DFT results

Formula  Case  Functional  Remark  Mean ΔE_rxn per molecule [eV]  Reaction energy of re-inserting the least stable molecule into the layer [eV]
amorphous SiO2 with 4.1 OH per nm²  full inhibitor layer of acetic acid (bound by AcOH + OH* → C2H3O2* + H2O), 1.45 nm² cell, 3.4 molecules per nm²  optB88-vdW//r2SCAN+rVV10  r2SCAN+rVV10 missed its lab check on layers' densities and losses; one patch of a glass that a learned potential made; the slab has a lower form  0.01  0.02
pristine W(110)  full inhibitor layer of benzenethiol (bound by PhSH → C6H5* + S* + ½ H2), grafting density 2.0 molecules/nm², 1.48 nm² simulation cell  optB88-vdW//r2SCAN+rVV10  r2SCAN+rVV10 missed its lab check on layers' densities and losses; the first product reacted further; this form may be reached only by further steps  -4.88  -4.29
pristine Mo(110)  full inhibitor layer of bis(dimethylamino)dimethylsilane (bound by SiMe2(NMe2)2 → SiC6H17N2* + ½ H2), grafting density 2.0 molecules/nm², 1.54 nm² simulation cell  r2SCAN+rVV10  this method missed its lab check on layers' densities and losses; the full layer is bonded otherwise than a lone molecule  -1.44  -0.76
amorphous Al₂O₃ with 7.2 OH/nm²  full inhibitor layer of aniline (bound by aniline + OH* → C6H6N* + H2O), grafting density 4.5 molecules/nm², 1.11 nm² simulation cell  r2SCAN+rVV10  this method missed its lab check on layers' densities and losses; one patch of a glass that a learned potential made; the full layer is unfavourable at 200 °C and 100 Pa; the slab has a lower form  0.34  0.45
amorphous Si₃N₄ film surface with NH₂ and NH site densities of 4.3 and 4.3 nm⁻², respectively  full inhibitor layer of pinacolborane (bound by HBpin + H* → BC6H12O2* + H2), grafting density 1.7 molecules/nm², 1.16 nm² simulation cell  HSE06-D3(BJ)//r2SCAN+rVV10  r2SCAN+rVV10 missed its lab check on layers' densities and losses; one patch of a glass that a learned potential made; the slab has a lower form  -1.25  -1.27
amorphous HfO₂ with 6.7 OH/nm²  full inhibitor layer of 2,2,6,6-tetramethyl-3,5-heptanedione (enol) (bound by Hthd + OH* → C11H19O2* + H2O), grafting density 1.7 molecules/nm², 1.19 nm² simulation cell  ωB97M-V//r2SCAN+rVV10  r2SCAN+rVV10 missed its lab check on layers' densities and losses; one patch of a glass that a learned potential made  -1.05  -1.09
pristine Ru(0001)  full inhibitor layer of 2,2,6,6-tetramethyl-3,5-heptanedione (enol) (bound by Hthd → C11H19O2* + ½ H2), grafting density 1.9 molecules/nm², 1.57 nm² simulation cell  r2SCAN+rVV10  this method missed its lab check on layers' densities and losses  -1.63  -1.04
bare TiN(100) surface  full inhibitor layer of 1-octanethiol (bound by OctSH → C8H17S* + ½ H2), grafting density 5.6 molecules/nm², 1.78 nm² simulation cell  rev-vdW-DF2//r2SCAN+rVV10  r2SCAN+rVV10 missed its lab check on layers' densities and losses; the layer may not be full  -1.62  -1.54
pristine Cu(111)  full inhibitor layer of ethanethiol (bound by EtSH → C2H5S* + ½ H2), grafting density 6.1 molecules/nm², 1.48 nm² simulation cell  RPBE//r2SCAN+rVV10  r2SCAN+rVV10 missed its lab check on layers' densities and losses  -0.12  0.12